Simulation summary

crystal  method  share of the positive part of the expansion at 300 K that modes with a negative Grüneisen parameter cancel, by r2SCAN [%]
altaite (PbTe)  DFT-r2SCAN  0.00